| Formula | Space group | Case | Theory | Remark | Result |
|---|---|---|---|---|---|
| methylated amorphous SiO2 (a model of SiOCH), with 2.8 Si-CH3 and 1.4 OH per nm², carrying the product of O-H* + Mo(NtBu)2(NMe2)2 → O-Mo(NtBu)2(NMe2)* + HNMe2 | - | reaction Mo(NtBu)2(NMe2)* + H2 → MoH(NtBu)(NHtBu)(NMe2)*, 1.45 nm² cell, gas at 10 Pa | transition-state theory on HSE06-D3(BJ)//r2SCAN+rVV10 | not checked against measurements; one patch of a glass that a learned potential made; the reference surface relaxed to a lower form; the slab may have a lower form; with estimated vibrations | base-10 logarithm of the unimolecular rate constant from the adsorbed state in s⁻¹ at 250 °C -4.0 |
| ZnInGaO4 | No. 160 | Nb_Zn, ordered model, charge +3, no free-carrier scattering, 1e20 defects/cm³, 300 K, relaxation-time approximation | HSE06 (partly with r2SCAN force constants) + T-matrix and Boltzmann transport | the same calculation in r2SCAN missed its lab check on dopants that give free carriers; the defect's scattering is probably a little low; the real, disordered material conducts heat much less well | frequency at which the cumulative κL reaches 50% of its total 1.3 THz; phonon MFP Λ at κ_cum/κL = 50% 220 nm |
| gas-phase oxidative-addition pathway from NiCl2 + H2O to NiH(OH)Cl2 | - | - | transition-state theory with Eckart tunneling on PBE0-D3(BJ)//ωB97X-D3(BJ) | the same calculation in ωB97M-V missed its lab check on rates; needs a change of spin, so may be far slower; may be far slower at low pressure; a path in another spin may be far faster | log10 of the high-pressure-limit rate constant (cm³ molecule⁻¹ s⁻¹) for the triplet pathway at 100 °C -53.2; log10 of the high-pressure-limit rate constant (cm³ molecule⁻¹ s⁻¹) for the triplet pathway at 200 °C -44.3; log10 of the high-pressure-limit rate constant (cm³ molecule⁻¹ s⁻¹) for the triplet pathway at 300 °C -38.4; log10 of the high-pressure-limit rate constant (cm³ molecule⁻¹ s⁻¹) for the triplet pathway at 400 °C -34.3 |
| Nb4CoSi | No. 124 | r2SCAN structure | LAK | - | average Fermi velocity 2.48 ×10⁵ m/s |
| kotulskite (PdTe) | No. 194 | - | RPBE + Boltzmann transport with electron-phonon scattering | the same calculation in r2SCAN missed its lab check; may not be converged | phonon-limited electrical resistivity along a at 295 K 34.4 μΩ cm; ρc(295 K), phonon-limited 23.0 μΩ cm; phonon-limited resistivity 3/Tr(σ) at 295 K 29.5 μΩ cm; electron mean free path λ at 295 K, from the ρλ product and the phonon-limited resistivity 3.81 nm |
| bare, unpassivated (0001) surface of the α polymorph of Al2O3 | - | surface Al atom (bonded to 3 O, and to N of the adsorbate; 0.3 Å above the adsorbate-free surface's top heavy atom) beside intact adsorbed HNMe2, coverage 0.73 per nm² | HSE06 ΔSCF on r2SCAN+rVV10 geometries | - | binding energy offset of the aluminum 2p3/2 photoemission peak from the substrate's own peak -0.45 eV |
| a free-standing (111) film of 5 cation layers cut from cubic (Fm-3m) HfO2 | - | with 4 H2O taken up on each face per 44 Å² cell | one-shot HSE06 on r2SCAN+rVV10 orbitals and geometries | the same calculation in r2SCAN+rVV10 missed its lab check; the film left that phase as it relaxed, and what it became depends on the search; the bare film was held to its symmetry | mean H2O uptake energy per molecule, relative to the adsorbate-free film (negative if downhill) -1.076 eV |
| Ti(NMe2)4 adsorbed on Si0.5Ge0.5(100)-(2×1), with one Cl on each dimer atom | - | coverage 0.82 per nm², reacted: split into TiC6H18N3Cl (with Cl from the surface, unbound) and C2H6N (on Si), 1 Ti-N bond opened | r2SCAN+rVV10 | not checked against measurements; one random arrangement of the alloy; other products may be lower | E_ads for reactive adsorption from the gas phase (negative if exothermic) -1.63 eV |
| 4H-SiC | P63mc | Mg on Si's site, 4H polytype, charge -1, spin 1/2, on the quasi-cubic site of Si, about Cs symmetry, nucleus: C with 3 Si at 1.82 to 1.83 Å and 1 Mg at 2.08 Å, 3.45 Å from the atom with the most spin, mean of 2 alike | HSE06 | - | ¹³C Fermi contact term a 6.08 MHz; ¹³C anisotropic hyperfine parameter b (A∥ = a + 2b) 6.73 MHz; N↑ − N↓ in the atom's Voronoi cell 0.064 electrons; l = 0 projected spin population in the atom's PAW sphere 0.002 electrons; PAW-sphere p spin population of the atom 0.037 electrons |
| atomic O on the (10-10) face of β-Si3N4 with 4.5 NH2 and 4.5 NH per nm² | - | coverage 0.76 per nm², reacted: NOH2 (with NH2 from the surface, on Si) | HSE06-D3//r2SCAN+rVV10 | not checked against measurements; other products may be lower | E_ads for reactive adsorption from the gas phase (negative if exothermic) -3.27 eV |
| clean molybdenum (110) surface | - | reaction MoCl3* → MoCl2* + Cl* (further dissociation; following MoCl5 → MoCl4* + Cl* and then MoCl4* → MoCl3* + Cl*; the grafted Mo is bonded to three Mo of the surface), 1.12 nm² cell | r2SCAN+rVV10 | - | TS bond length of the Mo–Cl bond that is cleaved 2.81 Å; lower-bound estimate of the transition structure's imaginary frequency 58 cm⁻¹ |
| dissociative ionization of gas-phase CHClI by electron impact to give CHI⁺ + Cl + 2e⁻ | - | - | PBE0-D3(BJ)//ωB97X-D3(BJ) | not checked against measurements | thermochemical threshold Eth(0 K) 12.45 eV |
| diamond cubic Si | - | C_Si-Sn_Si, charge 0, atom: Sn with 1 C at 2.28 Å and 3 Si at 2.57 Å, part of the defect | PBEsol ΔSCF on r2SCAN geometries | such values missed their lab check, which had only other elements; one k-point can split like atoms by about 0.3 eV | Sn 3d core-level shift with respect to Sn_Si in the 0 charge state 0.37 eV |
| amorphous In-Ga oxide (In:Ga = 1:5) | - | Ga atom (bonded to 4 O; to 5 O without the defect; 2.17 Å from the defect) at an O vacancy (charge 0; the missing O was bonded to 3 Ga; nearest metals Ga at 1.5 Å, Ga at 1.6 Å, Ga at 2.2 Å, Ga at 3.5 Å and Ga at 3.9 Å) | r2SCAN | not checked against measurements; a learned potential made the glass; with the core hole its sign may differ | initial-state ΔBE(Ga 1s) vs. the Ga mean in the defect-free film 0.24 eV; Ga 1s binding energy shift in the initial-state approximation, relative to the same atom without the defect 0.44 eV |
| Cu(111) (clean surface) | - | reaction HfCp(NMe2)3 → Hf(C5H5)(NMe2)2* + NMe2* (HfCp(NMe2)3 = (cyclopentadienyl)tris(dimethylamido)hafnium) at a full inhibitor layer of HCOOH (bound by HCOOH → CHO2* + ½ H2; 6.7 per nm²), 1.48 nm² cell | rev-vdW-DF2//r2SCAN+rVV10 | not checked against measurements; a lower path may exist; a surface atom is drawn up, over an unknown barrier; from a constrained structure, not a true saddle; the inhibitors move aside, over an unknown barrier | apparent activation energy relative to the separated reactants 1.23 eV; ΔE‡ (from the adsorbed state) 2.07 eV; shift of the transition-state energy by the inhibitor, inhibited less uninhibited surface, each at its best site 1.42 eV |
| the reaction CH3N(CH2)CHCH(CH3)O* → CH3CH(O)CHN(CH2)CH2* + H* on Si-terminated NiSi2(111) | - | - | r2SCAN+rVV10//rev-vdW-DF2 | not checked against measurements | ΔEr (each adsorbed species calculated separately) -0.05 eV |
| gaseous MoF5(NHMe) | - | name: pentafluoro(methylamido)molybdenum | ωB97M-V//ωB97X-D3(BJ) | - | N 2p character of the orbital vacated on vertical ionization 55 %; F 2p character of the orbital vacated on vertical ionization 15 %; Mo 4d character of the orbital vacated on vertical ionization 14 %; H 1s character of the orbital vacated on vertical ionization 9 %; C 2p character of the orbital vacated on vertical ionization 5 %; √⟨r²⟩ of the orbital emptied upon vertical ionization 1.7 Å |
| bare Ru(0001) | - | reaction Ru(dmpd)2 → C14H21Ru* + H* (by C-H scission; Ru(dmpd)2 = bis(2,4-dimethylpentadienyl)ruthenium) at a full inhibitor layer of bis(dimethylamino)dimethylsilane (bound by SiMe2(NMe2)2 → SiC6H17N2* + ½ H2; 1.9 per nm²), 1.57 nm² cell, gas at 10 Pa | transition-state theory on optB88-vdW//r2SCAN+rVV10 | not checked against measurements; the inhibitors move aside, over an unknown barrier; with estimated vibrations | Arrhenius activation energy for reaction from the adsorbed state (250 °C) 1.86 eV; base-10 logarithm of the unimolecular rate constant from the adsorbed state in s⁻¹ at 250 °C -5.6; log10 of the reaction probability at 250 °C -16.6 |
| slab model of the tetragonal Hf0.5Zr0.5O2 (112) surface (P42/nmc, free-standing, 8 cation layers) | - | indexed on a 3.6 × 3.6 × 5.2 Å cell, Hf and Zr in alternate planes, bare | one-shot HSE06 on r2SCAN+rVV10 orbitals and geometries | not checked against measurements; the film left that phase as it relaxed, and what it became depends on the search; the k-mesh can miss a band edge | mean ionization potential (IP) of the top and bottom surfaces 6.59 eV; E_vac − E_CBM averaged over both faces 1.37 eV; theoretical band gap (counting any surface states) 5.22 eV |
| wurtzite AlN | - | P_N, charge +1, spin 1/2, about C3v symmetry, nucleus: P with 4 Al at 2.22 to 2.42 Å, part of the defect and with the most spin | HSE06 | the isotropic part lacks core polarization | A_iso(³¹P) 41.5 MHz; anisotropic part of the ³¹P hyperfine tensor, (A∥ − a_iso)/2 208 MHz |
| WO3 | No. 14 | C_W, with the pure elements as reservoirs | HSE06 | a hybrid suits this metal reservoir poorly; not checked against measurements | midgap formation energy 6.95 eV; stable charge state q at midgap EF 2 e; defect formation energy ΔHD,q (q = +2, EF = EV) 3.84 eV; defect formation energy ΔHD,q (q = -2, EF = EV) 11.03 eV |